ilmenite-type LiNbO₃ (R-3), Pb_Nb defect, 1 in 8 | r2SCAN+rVV10 | net spin moment of the cell: 1 μB | largest spin moment on one atom: 0.164 μB
In5N2PAs2 (R3m) | BEEF-vdW | density of states within about 0.2 eV of the Fermi level: 0.086 states/eV per atom
(010)-oriented Mo1 Ni2 Ru3 surface (Amm2), 8.0 Å film | GGA-PBEsol | work function: 4.42 eV
(110)-oriented Ga1 Ru2 W1 surface (P4/mmm), 6.3 Å film | DFT-LDA (remark: doubtful: it includes the strain energy of another functional's geometry) | surface energy: 2.63 J/m2